Computed values

Formula & Space group & Case & Method & Remark & Result & measured \\
\hline
AsS$_2$Sb$_2$ & C2/m, no. 12 & point defect Bi$_{\mathrm{As}}$, 1 in 6 & r2SCAN+D3(BJ)-ATM & - & calculated largest spacing between adjacent energy levels near the Fermi level 0.410 eV; calculated gap between the highest occupied and lowest unoccupied levels 0.410 eV & - \\
indium gallium aluminum nitride InGa$_2$Al$_5$N$_8$ & Pmm2, no. 25 & neutral point defect V$_{\mathrm{Al}}$ (site 3 of 4), 32-atom cell & TM & doubtful: the moment doesn't fit the electron count, so bands are partly filled on this k-mesh & calculated largest spacing between adjacent energy levels near the Fermi level 2.751 eV; calculated gap between the highest occupied and lowest unoccupied levels 0.000 eV & - \\
LiTiNO & Pmmn & - & HSE06 & - & calculated largest spacing between adjacent energy levels near the Fermi level 2.235 eV; calculated gap between the highest occupied and lowest unoccupied levels 2.235 eV & - \\
indium aluminum arsenide In$_5$Al$_2$As$_7$ & I$\bar{4}$m2, no. 119 & neutral point defect In$_{\mathrm{Al}}$, 28-atom cell & LC-ωPBE & - & calculated largest spacing between adjacent energy levels near the Fermi level 5.164 eV; calculated gap between the highest occupied and lowest unoccupied levels 5.164 eV & - \\
HP-clinoenstatite MgO$_3$Si & - & point defect Fe$_{\mathrm{Si}}$, 25% Fe & HSE06 & - & calculated largest spacing between adjacent energy levels near the Fermi level 2.267 eV; calculated gap between the highest occupied and lowest unoccupied levels 2.267 eV; net μ$_{spin}$ per cell 4 μ_B; largest local spin magnetic moment μ$_{spin}$ 3.224 μ_B & undoped MgO3Si (enstatite, Pbca): band gap 8.8 eV (300 K, normal-incidence specular reflectance) \\
Cd$_4$HgS$_4$Se & Cm, no. 8 & neutral point defect V$_{\mathrm{S}}$ (site 1 of 4), 30-atom cell & LAK & - & calculated largest spacing between adjacent energy levels near the Fermi level 1.135 eV; calculated gap between the highest occupied and lowest unoccupied levels 1.135 eV & - \\
UPb2TeO8 & P2_1/c, no. 14 & neutral oxygen vacancy (site 1 of 4), cell size N_atoms = 24 & r2SCAN+rVV10 & - & calculated largest spacing between adjacent energy levels near the Fermi level 1.222 eV; calculated gap between the highest occupied and lowest unoccupied levels 1.222 eV & - \\
Bi2S3O12 & C2/c & H substituting for O (site 1 of 6), 1 in 24 & HISS & doubtful: the cell isn't fully relaxed & calculated largest spacing between adjacent energy levels near the Fermi level 2.935 eV; calculated gap between the highest occupied and lowest unoccupied levels 2.622 eV; net μ$_{spin}$ per cell 1 μ_B; largest local spin magnetic moment μ$_{spin}$ 0.247 μ_B & - \\
BaMgO$_7$Te$_2$ & Ama2, no. 40 & - & GW (G0W0@r2SCAN) & - & calculated largest spacing between adjacent energy levels near the Fermi level 4.555 eV; calculated gap between the highest occupied and lowest unoccupied levels 4.555 eV & - \\
GeInS$_4$Y & P2$_1$, no. 4 & - & HSE06 & - & calculated largest spacing between adjacent energy levels near the Fermi level 1.993 eV; calculated gap between the highest occupied and lowest unoccupied levels 1.993 eV & - \\
CrGaF4 & C2/c & - & HISS & - & calculated largest spacing between adjacent energy levels near the Fermi level 2.844 eV; calculated gap between the highest occupied and lowest unoccupied levels 2.844 eV; largest local spin magnetic moment μ$_{spin}$ 2.590 μ_B & - \\
As$_4$Ga$_3$In$_3$P$_2$ & P3m1, no. 156 & point defect Cd$_{\mathrm{In}}$ (next to 4 P), 1 in 9 & N12 & - & calculated largest spacing between adjacent energy levels near the Fermi level 0.205 eV; calculated gap between the highest occupied and lowest unoccupied levels 0.000 eV & - \\